Task: estimate the PBE result for OsPt2 [Immm].
Answer: v_t (polycrystal) 2.467 km s⁻¹ and elastic Debye temperature θ_D 332.6 K

Q: What does PBE+U give for Y2CoTiO6 [P21/c]?
A: The maximum spin magnetic moment on a single atom is 2.630 Bohr magnetons.

Task: estimate the PBEsol result for BaSrHfSnO6 [P4/n] (remark: doubtful: it includes the strain energy of another functional's geometry).
Answer: energy relative to the ordered I-4 structure -0.913 meV/atom

As measured, unstrained PdFe (CuAuI type, P4/mmm) has an ordered moment of 2.85 μB (for Fe).
Task: estimate the PBEsol result for PdFe [Pm-3m] (on the lattice of CoFe).
Answer: maximum spin magnetic moment on a single atom 2.689 Bohr magnetons

Experimentally, YNbO4 (C2/c) has an optical gap of 4.4 eV (luminescence excitation spectrum).
Task: estimate the GW (G₀W₀@PBE) result for YNbO4 [Cmmm].
Answer: calculated lowest direct band-gap energy E_dir 3.914 eV

Q: What does PBEsol give for CdSnHg2Se4 [Pmmm] (-4.5% (001) biaxial strain, out-of-plane dimension fixed) (remark: doubtful: the k-mesh, or the interpolation on it, may be too coarse)?
A: The density of states N(E) averaged over approximately E_F ± 0.2 eV is 0.206 states/eV per atom.

Task: estimate the MACE-MPA-0 (machine-learned potential) result for Fe5Co4Mn [P4/mmm].
Answer: lowest optical phonon frequency at Γ (imaginary shown as negative) 90.85 cm-1

Task: estimate the GFN1-xTB (tight binding) result for W3MoSe8 [Pmm2] (-0.8% uniaxial strain along [100]).
Answer: average volume per atom 18.9 Å3/atom

Q: What does HSE06@PBE give for Hf2ZrSiO8 [Cm] (under an applied pressure of 7.5 GPa)?
A: The calculated lowest direct band-gap energy E_dir is 5.562 eV.

Task: estimate the PET-OMat-S (machine-learned potential) result for Mg3Hg3As2P [P-6].
Answer: E_form -0.14 eV per atom

Task: estimate the PBE result for NdLa [R-3m] (+1.5% biaxial strain in the (0001) plane, other dimensions held).
Answer: calculated energy band gap 0.00 eV

Q: What does r2SCAN give for a sheet of WMo3O12 (+0.5% uniaxial strain in its plane, at right angles to a shortest lattice vector)?
A: The E_strained − E_unstrained is 0.172 meV/atom and the uniaxial stress (tension positive) is 0.999 N/m.